With PBE, we obtain for rubidium yttrium oxide (RbYO2) in #194 a formation energy from the elements of -2.69 eV per atom.

With PBE, we obtain for KBaTa2O6 in Fm-3m a formation energy from the elements of -2.79 eV per atom.